Computed values

Calculations on a (11$\bar{2}$0)-oriented film of Pd$_2$AsTe (about 8 Å thick, with Se for the outermost Te) with optB88-vdW (remark: doubtful) yield a DOS within ~0.2 eV of E$_F$ of 0.453 states/eV per atom.
With DFT (PBEsol), we obtain for the (100) surface of MoCoNi2Si5 (Imm2) (5.7 Å film) a DOS within ~0.2 eV of E$_F$ of 0.471 states/eV per atom.
With DFT (r2SCAN), we obtain for a (110)-oriented film of ThSe (about 10 Å thick, with La for the outermost Th) a DOS within ~0.2 eV of E$_F$ of 0.607 states/eV per atom.
Calculations on Nb$_2$W$_4$Mo$_3$ (P$\bar{3}$m1) with DFT (LDA) yield a DOS within ~0.2 eV of E$_F$ of 0.478 states/eV per atom.
With DFT (LDA), we obtain for the (10$\bar{1}$0) face of YSc$_2$Al$_6$ (P6/mmm) (6.7 Å film) (remark: doubtful) a DOS within ~0.2 eV of E$_F$ of 0.705 states/eV per atom.
Calculations on a (110)-oriented film of Y$_4$AgAl$_3$ (about 10 Å thick, with In for the outermost Al) with DFT (PBEsol) yield a DOS within ~0.2 eV of E$_F$ of 0.764 states/eV per atom.
With DFT (r2SCAN), we obtain for the (110) face of ZrNbN (P4/nmm) (9.3 Å film) a DOS within ~0.2 eV of E$_F$ of 0.558 states/eV per atom.
With DFT (r2SCAN), we obtain for a (100) film of Hf2Te (about 8 Å thick, with Ti for the outermost Hf) a DOS within ~0.2 eV of E$_F$ of 0.752 states/eV per atom, a spin polarisation near the Fermi level of 5.98 % and a largest atomic spin magnetic moment of 1.146 μ_B.